Compound & Space group & Method & E$_f$ [eV per atom] & experimental value \\
\hline
AgTcCl6 & C2 & r2SCAN+rVV10 & -0.86 & - \\
Fe1 O4 V1 & I4$_1$md & r2SCAN+rVV10 & -2.13 & Fe1 O4 V1 (P-1): formation enthalpy = -277.72 kcal/mol (298 K) \\
K1 Ni3 P2 & P$\bar{3}$m1 & r2SCAN & -0.51 & - \\
B2 O6 Pb1 Zr1 & R$\bar{3}$ & r2SCAN & -2.70 & - \\
Hg1 In1 Li1 Pb1 & Pmm2 & r2SCAN & -0.14 & - \\
Ge1 I3 Li1 & R3m & r2SCAN+D4 & -0.69 & - \\
Br1 Cs2 H1 & Pmma & r2SCAN+rVV10 & -1.15 & - \\
NaPtGe & P213 & r2SCAN & -0.40 & - \\